First-principles data

formula & symmetry & system & theory & remark & result \\
\hline
4H-SiC & - & phosphorus on the silicon site adjacent to a vacant silicon site, 4H polytype, charge -2, spin 1/2, on the hexagonal site of Si and the quasi-cubic site of Si, about C1 symmetry, nucleus: C with 4 Si at 1.88 to 1.90 Å, 2.92 Å from the atom with the most spin & r2SCAN on HSE06 geometries & - & net spin on the atom (in its Voronoi cell) 0.049 electrons \\
diamond cubic Si & Fd-3m & substitutional boron dopant adjacent to the vacancy, charge 0, spin 1/2, about Cs symmetry, nucleus: Si with 3 Si at 2.37 to 2.47 Å, 3.7 Å from the atom with the most spin, mean of 2 alike & HSE06 & - & net spin on the atom (in its Voronoi cell) 0.036 electrons; net s spin on the atom (in its PAW sphere) 0.005 electrons; net p spin on the atom (in its PAW sphere) 0.007 electrons; net d spin on the atom (in its PAW sphere) 0.002 electrons \\
baddeleyite-type HfO$_{2}$ & - & lithium on the hafnium site, charge -2, spin 1/2, about C1 symmetry, nucleus: Hf with 7 O at 2.04 to 2.26 Å, 4.76 Å from the atom with the most spin & r2SCAN on HSE06 geometries & this charge is never the stable one & net spin on the atom (in its Voronoi cell) 0.001 electrons \\
alpha-quartz SiO2 & P3221 & Cu on Si's site, charge -2, spin 1/2, about C2 symmetry, nucleus: Si with 4 O at 1.55 to 1.65 Å, 3.12 Å from the atom with the most spin, mean of 2 alike & PBEsol on HSE06 geometries & - & net spin on the atom (in its Voronoi cell) 0.005 electrons \\
beta-Si$_{3}$N$_{4}$ & - & titanium on the silicon site, charge -1, spin 1/2, about Cs symmetry, nucleus: Si with 4 N at 1.67 to 1.76 Å, 2.97 Å from the atom with the most spin & r2SCAN on HSE06 geometries & - & net spin on the atom (in its Voronoi cell) 0.007 electrons \\